According to PBE+D3(BJ), monoclinic WMo2VTe8 (Pm, monoclinic) ((001) biaxial strain, ε = +1%) has a density of states within about 0.4 eV of the Fermi energy of 0.371 states/eV per atom, an energy relative to the unstrained structure of 2.429 meV per atom and a half-trace of the in-plane stress tensor (compression negative) of 1.612 GPa.

According to GGA-PBEsol, orthorhombic Ru2P (diruthenium phosphide) (Pnma, orthorhombic) ((001) biaxial strain, ε = +0.5%) has a density of states within about 0.4 eV of the Fermi energy of 0.915 states/eV per atom, an energy relative to the unstrained structure of 0.858 meV per atom and a half-trace of the in-plane stress tensor (compression negative) of 1.721 GPa.

According to GGA-PBE, orthorhombic RuCo2NiSi8 (Pmmm, orthorhombic) (shear strain of +1.2% between the [010] and [100] directions) has a density of states within about 0.4 eV of the Fermi energy of 0.345 states/eV per atom.

According to r²SCAN, orthorhombic Pt2NiAg2Cu7 (Pmm2, orthorhombic) (under biaxial strain of +2% in the (001) plane, other dimensions fixed) has a density of states within about 0.4 eV of the Fermi energy of 0.438 states/eV per atom.

At the GGA-PBEsol level, orthorhombic Hf3Ti2NbN6 (Amm2, orthorhombic) (+4.5% strain along [100], no Poisson relaxation) shows a density of states within about 0.4 eV of the Fermi energy of 0.398 states/eV per atom, an energy relative to the unstrained structure of 36.19 meV per atom and a σ_uniaxial (tensile > 0) of 22.67 GPa.

According to PW91, trigonal Bi8Se3S (P3m1, trigonal) (+0.8% uniaxial strain parallel to [0001]) has a density of states within about 0.4 eV of the Fermi energy of 0.438 states/eV per atom.

According to LDA, trigonal TiMo3Se3Te5 (P3m1, trigonal) has a density of states within about 0.4 eV of the Fermi energy of 0.296 states/eV per atom.

At the optB88-vdW level, orthorhombic PdS2 (palladium disulfide) (Pbca, orthorhombic) shows a density of states within about 0.4 eV of the Fermi energy of 0.198 states/eV per atom.